Simulation summary

Si(100)-2×1 fully covered by Br-Si-Si-Br dimers, one impact of a neutral 25 eV Ar atom, incident along the normal, on a line that passes 0.93 Å from Br 2.1 Å above the top and 0.70 Å from Si at the top, slab at 0 K by r2SCAN molecular dynamics (remark: one trajectory, not a mean) => kinetic energy of the atoms that stay (at the run's end, after 520 fs) 4.02 eV, gain in potential energy (at the run's end, after 520 fs) 11.62 eV, energy carried off by the damping that stands for the surrounding solid (at the run's end, after 520 fs) 7.40 eV
pristine W(100), one impact of a neutral 25 eV He atom, incident along the normal, on a line that passes 0.70 Å from W at the top and 1.64 Å from W 1.5 Å below the top, slab at 0 K by r2SCAN molecular dynamics (remark: one trajectory, not a mean) => kinetic energy of the atoms that stay (at the run's end, after 101 fs) 0.36 eV, gain in potential energy (at the run's end, after 101 fs) 0.65 eV, energy carried off by the damping that stands for the surrounding solid (at the run's end, after 101 fs) 0.04 eV
pristine Pt(111), one impact of a neutral 4 eV Xe atom, projectile launched 45° from the normal, aimed to miss one top-layer platinum atom by 1.17 Å and another by 1.94 Å, 0 K substrate by r2SCAN molecular dynamics (remark: one trajectory, not a mean) => kinetic energy of the atoms that stay (at the run's end, after 443 fs) 0.56 eV, gain in potential energy (at the run's end, after 443 fs) 0.73 eV, energy carried off by the damping that stands for the surrounding solid (at the run's end, after 443 fs) 0.42 eV